DFT results

r2SCAN run on Lu8Y7FeO16(O2)8 [Cm], (20-3) surface finished: surface energy = 1.1 J/m2
r2SCAN run on lanthanum rhodium antimonide LaRh₆Sb₄ [P6̄m2] finished: bulk modulus = 163 GPa
r²SCAN+rVV10 run on Mg3Al2Se6 [R-3m] finished: net moment = 0.0 μB/atom
r2SCAN run on bismuth scandium indium selenide BiSc₇In₈Se₁₆ [C2/m], (121̄)-oriented surface finished: surface energy = 0.3 J/m2
DD-r²SCANH run on bridgmanite (magnesium metasilicate) [Pnma] finished: excess of the least direct gap over the band gap by DD-r2SCANH = 0.07 eV
r²SCAN+rVV10 run on Er₅As₄Se [Immm], (010)-oriented surface finished: work function = 3.4 eV
r²SCAN+rVV10 run on thorium molybdenum silicide ThMoSi₂ [Pnma] finished: net moment = 0.0 μB/atom
G0W0 with spin-orbit coupling run on magnesium cadmium selenide MgCd₂Se₃ [Cmc2₁] finished: computed band gap = 2.6 eV
B3LYP run on CrSi₂₈C₃ [I4̄3m] finished: volume = 19 Å³/atom
the study of adsorption in the RPA (on RPBE's orbitals and structures) run on titanium zinc nitride Ti₂ZnN [Cmcm], (010)-oriented surface finished: energy of CO on one atom less that at its best other site, in the RPA = 0.17 eV
r2SCAN run on Hf-Zr compound HfZr [P6̄m2] finished: volume = 22 Å³/atom
r2SCAN run on Hf-Ta-Mn compound HfTaMn [Imma] finished: mean energy of a set of vacancies = 3.32 eV
r2SCAN run on niobium arsenide Nb₃As [P4₂/n] finished: share of the equilibrium shape on {001} = 3.1 %
r²SCAN+D4 run on copper zirconium chloride Cu₂ZrCl₆ [P1] finished: net moment = 0.0 μB/atom
RPBE run on yttrium zirconium nitride YZr₃N₄ [Pm3̄m], (100)-oriented surface finished: adsorption energy of H2O by RPBE = -0.44 eV
r²SCAN+rVV10, against HSE06's band edges run on In2TeSe4 [I4/m], Ti on Te's site finished: defect's donor level, below the conduction-band bottom = 1.06 eV, defect's deepest level, from the nearer band edge = 0.99 eV